[HSEsol] Pd7Sb in Fm-3m: wavenumber of the lowest-lying optical phonon at the Brillouin zone centre (negative if imaginary) = 20.44 cm^-1
[MACE-MPA-0 (machine-learned potential)] MgCd2Bi2 in P-3m1, trigonal: wavenumber of the lowest-lying optical phonon at the Brillouin zone centre (negative if imaginary) = 34.86 cm^-1
[DFT-PBEsol] MgZnO2 in R3m, rhombohedral, -0.5% biaxial strain in the (0001) plane: elastic strain energy = 0.661 meV atom⁻¹, mean in-plane stress (negative in compression) = -1.267 GPa
[PET-OMAD-S (machine-learned potential)] InCu2Sn4 in R-3m, rhombohedral, +2% biaxial strain in the (11-20) plane, other dimensions held: wavenumber of the lowest-lying optical phonon at the Brillouin zone centre (negative if imaginary) = 44.40 cm^-1
[r2SCAN+D3(BJ)] Ti2PSe2 in C2/m, monoclinic: density of states within about 0.4 eV of the Fermi energy = 0.374 states/eV per atom
[DFT-r2SCAN] SrPdAuSi2 in I-4m2, +2.4% uniaxial strain along [110]: density of states within about 0.2 eV of the Fermi energy = 0.408 states/eV per atom, elastic strain energy = 2.667 meV atom⁻¹, uniaxial stress σ (positive in tension) = 1.852 GPa
[DFT-r2SCAN] Na6AsPS8 in Pm, monoclinic (remark: doubtful): mh* (harmonic average over directions) = 4.894 mₑ
[DFT-PBEsol] SrSi in R-3m, rhombohedral (remark: doubtful): c-axis Drude plasma frequency = 1.734 eV